First-principles data

We ran rev-vdW-DF2//r²SCAN+rVV10 on the reaction [C2H3O2]* + Ru(EtCp)2 → EtCp* + [C2H3O2]Ru(EtCp) (Ru(EtCp)2 = bis(ethylcyclopentadienyl)ruthenium) at a full inhibitor layer of acetic acid (bound by AcOH + OH* → C2H3O2* + H2O; 0.7 per nm²) on methylated a-SiO2 representing SiOCH, with surface densities of 2.8 nm⁻² for Si-CH3 and 1.4 nm⁻² for OH (lateral cell area: 1.45 nm²) (remark: not checked against measurements; one patch of a glass that a learned potential made; the slab may have a lower form) and found that its reaction energy (from the separated reactants to the separated products) is 2.64 eV.